DFT results

Formula	Space group	Case	Theory	Quadrupole coupling eQVzz/h of ²⁵Mg [MHz]	Net spin on the atom (in its Voronoi cell) [electrons]
magnesium oxide (MgO)	Fm-3m, cubic	scandium at the magnesium position complexed with an oxygen-site vacancy, charge 0, spin 1/2, about C2v symmetry, nucleus: Mg with 5 O at 2.10 to 2.12 Å, 4.08 Å from the atom with the most spin	r2SCAN on HSE06 geometries	0.77	-0.027